Computed values

Within r²SCAN ΔSCF, an In atom (with a share of the trapped electrons; neighbours O at 2.17, 2.18, 2.18 and 2.24 Å; nearest metal Ga at 3.09 Å; 1.96 Å from the defect) at an O vacancy (charge 0; the missing O was bonded to 3 In and 1 Ga; nearest metals Ga at 1.5 Å, In at 2.0 Å, In at 2.4 Å, In at 2.5 Å and Ga at 3.5 Å) in a-In-Ga-O (cation ratio In:Ga = 1:1) (remark: not checked against measurements; a learned potential made the glass) is found to have an In 3d binding energy relative to the average for indium in the defect-free film of -0.34 eV.
An In atom (neighbours O at 2.11, 2.12, 2.17, 2.27 and 2.30 Å; H at 1.98 Å; nearest metal In at 3.18 Å; 1.97 Å from the defect) at an O vacancy holding one H (charge +1; as H on metal; the missing O was bonded to 3 In; nearest metals In at 2.0 Å, In at 2.1 Å, In at 2.4 Å, Ga at 3.1 Å and Zn at 3.3 Å) in amorphous In-Ga-Zn oxide (In:Ga:Zn = 2:3:1) was studied in LAK ΔSCF on r²SCAN geometries (remark: not checked against measurements; a learned potential made the glass; without the cell's charged background, about 0.2 eV higher per unit of positive charge), where its In 3d binding energy relative to the average for indium in the defect-free film equals -0.01 eV.